1. Ti6MnBi2 [No. 189]: DFT-r2SCAN (remark: metallic, and in good metals electrons carry most of the heat) bulk over shear modulus 1.92, longitudinal sound speed 4.69 km/s, transverse sound speed 2.60 km/s, mean sound speed 2.90 km/s, Debye temperature 325 K, minimum lattice thermal conductivity 0.78 W/(m K)
2. C9H13Cl2N3O4PtS [No. 2]: r2SCAN+rVV10 mean Bader charge (Cl) -0.55 e